Formula  Case  Functional  Remark  ⟨Ti–X⟩ bond length [angstrom]  Length of the shortest bond to any titanium atom [angstrom]  Effective coordination number of Ti  Largest titanium shift from the ideal position [angstrom]  Largest oxygen shift from the ideal position [angstrom]
rutile TiO2  (100) film strained 50% of the way to the lattice of SnO2, space group Pnn2  r2SCAN+rVV10  not checked against measurements  1.954  1.874  5.5  0.16  0.05